{"formula": "C9H9NO2", "sg": "#2", "xc": "DD-RSH-CAM", "calculated bandgap [eV]": 5.7}
{"formula": "ScTaZn4", "sg": "P63mc", "xc": "r2SCAN-L", "calculated bandgap [eV]": 0.0}